We ran r2SCAN+SOC on a (100) slab of intermetallic ZrPd2Au (I4/mmm) (slab thickness = 4.0 Å) and found that its E_vac − E_F is 4.59 eV.